Computed values

Compound, Space group, Case, Theory, Remark, Result
bixbyite In2O3, Ia-3, "interstitial F, net spin 1 μB at charge 0 and 0 μB at charge -1", DD-r2SCAN, such values missed their lab check, vertical emission energy for radiative capture of an electron by the defect in charge state 0 0.21 eV
the reaction Al(CH2CHCH2)I2* → Al(CH2CHCH2)I* + I* on Al-terminated Ni2Al3(10-11), -, -, r2SCAN+rVV10//rev-vdW-DF2, the same calculation in rev-vdW-DF2 missed its lab check, forward activation barrier from the adsorbed reactant 0.44 eV; TS energy vs. gas-phase reactant -2.94 eV
(001) facet of monoclinic HfO2 hydroxylated to 7.6 bridging OH sites per nm², -, "band of the O-H stretch of weakly hydrogen-bonded OH bonded to two Hf (one mode per cell) at the reacting site before the step O-H* + O-MoO2Cl* → (O)2MoO2* + HCl (earlier: MoO2Cl2 binds at O-H and loses Cl as HCl), 1.1 nm² surface cell", DFT-PBEsol, -, average length of the bonds undergoing the stretching vibration 0.979 angstrom
4H-silicon carbide, "P63mc, No. 186", "fluorine-for-carbon substitution neighboring antisite carbon on the silicon sublattice (F_{C}–C_{Si}), 4H polytype, charge +2, Cs symmetry, atom: the defect's F, with 2 Si as neighbours", DFT-r2SCAN, -, bond angle θ(Si-F-Si) 125 degrees
silicon, -, "interstitial fluorine neighboring a zinc substitutional (F_{i}–Zn_{Si}), most stable configuration of each charge state", DFT-r2SCAN, the spin is unsure, "lowest of the three principal elastic dipole components, charge +1, Fermi level pinned to the VBM (positive = lattice dilation) 5.0 eV; median eigenvalue of P_ij for q = +1 and E_F = E_v (positive = lattice expansion) 5.0 eV; P_max(q = +1, E_F = E_VBM), largest eigenvalue of the elastic dipole tensor (positive = expansion) 18.2 eV"
the reaction cyclo[CCCH2CH2CCCH2CH2]* + O* → cyclo[CCCH2CH2CCCH2CH]* + OH* on Ir(100), -, -, harmonic transition-state theory on optB88-vdW//rev-vdW-DF2, the same calculation in rev-vdW-DF2 missed its lab check on barriers, "log10 of the forward rate constant in s⁻¹ at 200 °C, per site at unit coverages 2.9; log10 of the forward rate constant in s⁻¹ at 300 °C, per site at unit coverages 4.7; log10 of the forward rate constant in s⁻¹ at 400 °C, per site at unit coverages 5.9; log10(k_rev/s⁻¹) at 300 °C, per site at unit coverages 3.5"
"distorted, bare (100) slab of cubic TaN", -, "C atom (bonded to 3 H and N; C-N 1.44 Å; one of 7 alike) of intact adsorbed Sn(NMe2)4, surface coverage 0.65 nm⁻²", RPBE ΔSCF on r2SCAN+rVV10 geometries, "its lab check passed, but had no case like this; the thin slab distorts; the surface is metastable, as it has a lower form; the slab is probably too thin, so it may be 0.4 eV off; at best metastable, as a reacted form is lower", "E_B(C 1s) (E_F = 0, calibrated to one experimental line) 286.26 eV"
hydroxylated α-Al2O3(0001) with a bridging OH density of 15.3 nm⁻², -, "band of the torsion of CH3 bonded to Si (mixed with the skeletal bend at OH bonded to two Al; skeletal bend at Al bonded to six O; 4 modes per cell) at the reacting site before the step O-SiMe3* + Al2Me6 → O-Al2Me5* + SiMe4 (earlier: SiMe3(NMe2) binds at O-H and loses NMe2 as HNMe2), 1.4 nm² surface cell", rev-vdW-DF2, "not checked against measurements; less sure, as it couples to atoms that were held", per-cell infrared absorption intensity for light polarized normal to the surface 9.9 km/mol
hexagonal La2O3, P-3m1, "F on O's site next to a vacancy of O, charge -2, spin 3/2, on the O site with 6 La at a mean 2.73 Å and the O site with 4 La at a mean 2.39 Å, about Cs symmetry, nucleus: O with 4 La at 2.30 to 2.48 Å, 4.63 Å from the atom with the most spin", DFT-HSE06, the ground state is unsure, site-projected net spin of p character (PAW sphere) 0.024 electrons
bare Al(111) surface, -, "surface Al atom (bonded to 6 Al, and to Cl and Ta of the adsorbate; 0.4 Å above the adsorbate-free surface's top heavy atom) beside intact adsorbed TaCl5, surface coverage 0.91 nm⁻²", r2SCAN on r2SCAN+rVV10 geometries, -, "Al Bader charge (ground state) 0.70 e; Al Bader charge (core-hole state, incl. hole charge) -0.50 e"
16-formula-unit wurtzite CaO supercell with 8 Be_Ca, -, single quasirandom supercell with P1 symmetry at zero stress, r2SCAN+rVV10, not checked against measurements; the wurtzite cell is probably only metastable; the wurtzite cell's phonons weren't tested, shortest lattice parameter 3.494 angstrom; middle value of the three lattice constants 3.502 angstrom; length of the longest cell axis 4.941 angstrom; V/Z 23.86 Å^3; maximum atomic offset with respect to the ideal structure 2.46 angstrom
wurtzite GaN, P63mc, "Ca on Ga's site next to Cd on Ga's site, net spin 1 μB at charge +1 and 0 μB at charge 0", DD-r2SCAN, the spin is unsure; may be a broken-symmetry spin state; such values missed their lab check, "effective phonon energy at charge +1, +1/0 configuration coordinate 30 meV; E(q = 0, R_eq of q = +1) − E(q = 0, R_eq of q = 0) 0.42 eV; dimensionless Huang–Rhys coupling constant S for the defect relaxing in charge state 0 from its charge +1 geometry 9.2; effective phonon energy at charge 0, +1/0 configuration coordinate 36 meV; emission bandwidth at 0 K for electron capture by a center of charge +1 0.37 eV"
a 5-atom Co cluster on bare α-MoO3(010), -, "lowest form found, unreacted with the surface", r2SCAN+rVV10, this method missed its lab check; an atom lies within the surface; includes the cost of raising sunken adatoms to the surface; the flat form isn't level, "−E_form per atom of the adsorbed cluster, relative to isolated adatoms (positive = stable) -0.60 eV"
reaction Rh(MeCp)(chd)* + O* → Rh(MeCp)* + cyclo[CH(O)CHCH2CH2CHCH]* on Rh(211) precovered with 7.9 O per nm², -, "1.78 nm² cell, chd: 1,3-cyclohexadiene", harmonic transition-state theory on r2SCAN+rVV10//rev-vdW-DF2, "the same calculation in rev-vdW-DF2 missed its lab check on clean surfaces' barriers; the layer rearranges into a higher form than its reference, and a lower one may exist; an adsorbate's ring lies on the surface, and has nearly left its metal; the energy of spin polarization is rev-vdW-DF2's; the barrier may be too low, as DFT didn't follow the whole path; an earlier saddle may be higher; the slab's lower magnetic state isn't used; may be too fast, as any rise to the separated fragments isn't counted", "log10 of the forward rate constant in s⁻¹ at 200 °C, per site at unit coverages 0.6; log10 of the forward rate constant in s⁻¹ at 300 °C, per site at unit coverages 2.7; log10 of the forward rate constant in s⁻¹ at 400 °C, per site at unit coverages 4.2"
N on O's site near the interface of amorphous HfO2 on amorphous In2O3, -, 2.3 Å into the amorphous In2O3 from interface 1, DFT-r2SCAN, one site in one model; one charge is only metastable; the glass itself may hold the carrier; includes a wider rearrangement of the stack; its depth differs with its charge; the same calculation in HSE06 missed its lab check, Fermi level above the amorphous In2O3 VBM at which charge states +6 and +5 have equal formation energy -0.17 eV
amorphous InZnO_x (In/Zn = 1/5), -, "In atom (bonded to 5 O; 2.91 Å from the defect) at interstitial H (charge +1; as a hydroxyl; nearest metals Zn at 2.3 Å, Zn at 2.4 Å, In at 2.5 Å, In at 2.7 Å and Zn at 2.9 Å)", DFT-r2SCAN, "not checked against measurements; a learned potential made the glass; without the cell's charged background, about 0.2 eV higher per unit of positive charge; with the core hole its sign may differ", "In 1s binding energy shift without final-state effects, relative to the In average in the defect-free film 0.29 eV; change in the atom's initial-state In 1s binding energy on introducing the defect 0.03 eV"
a-InGaZnO (In:Ga:Zn = 1:1:2), -, H on metal at an O vacancy holding two H (charge +2), DFT-r2SCAN, "such values missed their lab check, which had only other elements; a learned potential made the glass; some sites include a lasting rearrangement of the glass", "absolute ²H quadrupole coupling constant C_Q, averaged over 8 sites 0.047 MHz; ²H nuclear quadrupole coupling constant C_Q (absolute value, minimum over 8 sites) 0.032 MHz; highest absolute value of C_Q(²H) across 8 sites 0.066 MHz; 1σ spread in the magnitude of C_Q(²H) across 8 sites 0.012 MHz"
bare CoSi2(111) slab whose topmost trilayer is Si–Co–Si, -, "surface Si atom (bonded to 3 Co and 3 Si, and to B of the adsorbate; level with the adsorbate-free surface's top heavy atom) beside intact adsorbed BH3, surface coverage 0.91 nm⁻²", r2SCAN+rVV10, -, shortest Si-Co bond distance 2.27 angstrom; Si-Co bond length (max) 2.34 angstrom; minimum bond distance r_min(Si–Si) 2.58 angstrom; largest bond length d(Si–Si) 2.61 angstrom; Si–B bond length to the adsorbate 2.04 angstrom
amorphous In-Ga-Zn oxide (In:Ga:Zn = 4:2:3), -, "In atom (neighbours O at 2.10, 2.13, 2.15, 2.15 and 2.20 Å; nearest metal Zn at 3.24 Å; 2.14 Å from the defect) at an O vacancy (charge +2; the missing O was bonded to 2 In, 1 Ga and 1 Zn; nearest metals In at 2.1 Å, Zn at 2.3 Å, Ga at 2.5 Å, In at 2.7 Å and In at 3.4 Å)", HSE06 ΔSCF on r2SCAN geometries, "not checked against measurements; a learned potential made the glass; without the cell's charged background, about 0.2 eV higher per unit of positive charge", "E_B(In 3d) − ⟨E_B(In 3d, defect-free film)⟩ 0.51 eV"
Sn in place of one Ti atom 3.1 Å below the Si/Ti-terminated TiSi(210) surface, -, axes b < c < a, RPBE on rescaled rev-vdW-DF2 geometries, the same calculation in rev-vdW-DF2 missed its lab check on pure metals, substitutional defect formation energy with chemical potentials from solid α-Sn and solid Ti 3.91 eV; segregation energy relative to the equivalent site 5.1 Å below the surface (negative if this site is favored) -0.63 eV
AlH3(N(CH3)3) adsorbed on Al-terminated RuAl(100) precovered with 2.5 Me-amd per nm², -, "1.61 nm² cell, Me-amd: N,N'-dimethylacetamidinate", rev-vdW-DF2, -, shortest Al(adsorbate)–Al(surface) bond length 2.64 angstrom; nearest-neighbour Al_ads–Ru_surf distance 2.70 angstrom; nearest-neighbour H_ads–Al_surf distance 1.74 angstrom; d(Al–N) in the adsorbate 2.23 angstrom; d(C–N) in the adsorbate 1.48 angstrom; longest aluminum-hydrogen bond length in the adsorbate 1.81 angstrom
a-InGaZnO (In:Ga:Zn = 1:1:4), -, "O atom (bonded to 1 In, 1 Ga and 2 Zn; 2.72 Å from the defect) at an O vacancy holding one H (charge -1; as H on metal; the missing O was bonded to 1 Ga and 2 Zn; nearest metals Ga at 1.6 Å, Zn at 1.7 Å, Zn at 2.3 Å, Zn at 3.1 Å and Zn at 3.2 Å)", HSE06 on r2SCAN geometries, "such values missed their lab check; a learned potential made the glass; metals trap two of the electrons, and in HSE06 such forms are almost never as stable as charge +1", C_Q(¹⁷O) 2.36 MHz
amorphous GaZnO_x (Ga/Zn = 1/2), -, "O atom (bonded to 1 Ga and 3 Zn at 1.88 to 2.09 Å), undefected host, quenched structure no. 6", LAK on r2SCAN geometries, such values missed their lab check; a learned potential made the glass, C_Q(¹⁷O) 1.53 MHz
Si on Hf's site in a stack of amorphous HfO2 between TiN(001) electrodes, -, "3.1 Å from the electrode's outer plane at interface 1, in the amorphous HfO2, at a site bonded to 1 N + 5 O, 8.6×10¹³ per cm²", DFT-HSE06, one site in one model; the defect moves or rebonds away from this site; includes a wider rearrangement of the stack; only its sign was checked against measurements, "change in electron barrier height, ΔΦ_B,n (positive = higher EWF) -0.11 eV"
unmodified (001) face of monoclinic-phase WO3, -, "etch step *W + *OH + HCl(g) → *W-Cl + H2O(g) (HCl turning OH into H2O; once the site has reacted with 1 HCl), 1.08 nm² supercell", RPBE//r2SCAN+rVV10, not checked against measurements; a better way to the gas may need less, product desorption energy 1.60 eV
polar orthorhombic (Pca21) Hf0.5Zr0.5O2 with Al on 6.25% of the cation sites and W on 3.12% of the cation sites, -, "stress-free, one quasi-random Zr15Hf14Al2WO64 cell, uniform polarization reversal with the polar and spacer layers swapping roles", DFT (LDA), the same calculation in r2SCAN+rVV10 missed its lab check; another path to the same state is lower; real films switch at far lower fields, "homogeneous-switching coercive field from the path's steepest slope, forward 15.0 MV/cm; homogeneous-switching coercive field from the path's steepest slope, backward 12.1 MV/cm"
bare Pd(111), -, "surface Pd atom (bonded to 9 Pd, and to C of the adsorbate; 0.1 Å above the adsorbate-free surface's top heavy atom; one of 5 alike) beside reacted W(CO)6 (split into C5O5W (on Pd) and CO (on Pd)), coverage 0.95 per nm²", PBEsol ΔSCF on r2SCAN+rVV10 geometries, "its lab check passed, but had no case like this; other products may be lower", "E_B(Pd 3d5/2) (E_F = 0, calibrated to one experimental line) 335.42 eV; E_B(Pd 3d5/2) − E_B(substrate Pd 3d5/2) 0.34 eV"
SrO termination of the clean tetragonal SrTiO3(001) surface, -, "etch step CCl4(g) → CCl3 (on 1 Sr) + Cl (on 2 Sr), where the CCl3 is held only through its Cl, with no bond from its C to the surface (CCl4 breaking its C-Cl bond), 1.21 nm² supercell", rev-vdW-DF2//r2SCAN+rVV10, not checked against measurements; the path was followed in a higher electronic state, reaction energy referenced to the separated reactants 0.50 eV
vapor-phase exchange reaction [Mo(N(CH3)2)4] + Al(CH3)3 → [Mo(N(CH3)2)3(CH3)] + [Al(N(CH3)2)(CH3)2], -, -, ωB97M-V//ωB97X-D3(BJ), not checked against measurements; the saddle lies below the separated products, 298 K activation enthalpy for the singlet channel measured from the separated-reactant asymptote -3.4 kJ/mol
titanium diboride, "P6/mmm, No. 191", "vacancy-mediated hafnium diffusion, substitutional on the Ti site, paired with V_Ti", optB86b-vdW on r2SCAN geometries, not checked against measurements; activation energies built on it missed their lab check, "migration energy in the (001) plane 6.49 eV; E_m (3D), upper bound 10.72 eV; energy of the highest solute–vacancy exchange transition state above the lowest-energy solute–vacancy pair 6.49 eV"
"hydroxylated wurtzite ZnO(0001), with 5.6 bridging OH per nm²", -, "C atom (in C6H16NSi; bonded to 3 H and C; one of 4 alike) of reacted SiH3(NiPr2) (split into C6H16NSi (on O) and H (on Zn)), coverage 0.92 per nm²", HSE06 ΔSCF on r2SCAN+rVV10 geometries, not checked against measurements; the slab has an unscreened polarization field; other products may be lower, "BE(C 1s) − BE(C 1s, C bonded to 3 H and C in SiH3(NiPr2) gas) -1.87 eV"
amorphous InZnO_x (In/Zn = 1/2), -, "O atom (bonded to 2 In and 2 Zn at 1.90 to 2.31 Å), undefected host, quenched structure no. 6", r2SCAN with semicore states, such values missed their lab check; a learned potential made the glass, C_Q(¹⁷O) -2.12 MHz